OH-terminated α-cristobalite SiO2(101) with 4.9 OH nm⁻² as single silanols, reaction O-InMe2* + H → O-InMe* + CH4 (ligand's removal by a hydrogen atom; following O-H* + InMe3 → O-InMe2* + CH4; the grafted In is bonded to one O and one OH of the surface), 1.63 nm² supercell / transition-state theory on RPBE//r2SCAN+rVV10 (remark: not checked against measurements; a lower path may exist; an electron probably moves, or a bond changes, on adsorption; the surface has already gained unpaired spins) / log10 of the rate constant (s⁻¹) for reaction from the adsorbed state at 100 °C 9.6 / log10 of the rate constant (s⁻¹) for reaction from the adsorbed state at 200 °C 10.2 / log10 of the rate constant (s⁻¹) for reaction from the adsorbed state at 300 °C 10.5 / log10 of the rate constant (s⁻¹) for reaction from the adsorbed state at 400 °C 10.8
silicon (111) with a full monolayer of OH, one on each top-layer atom, etch step (*Si)3Si(OH) + HF(g) + H2O(g) → (*Si)2SiF(OH) + *SiH + H2O(g) (HF breaking the Si-Si back bond, with H2O as the proton's relay), 1.15 nm² surface cell / transition-state theory on HSE06-D3(BJ)//r2SCAN+rVV10 with a ωB97M-V cluster correction (remark: r2SCAN+rVV10 missed its lab check on barriers; a higher saddle may lie on the way) / log10 of the rate constant in s⁻¹ for reaction from the adsorbed state at 25 °C -21.1 / log10 of the rate constant in s⁻¹ for reaction from the adsorbed state at 250 °C -6.5 / log10 of the rate constant in s⁻¹ for reaction from the adsorbed state at 600 °C 1.3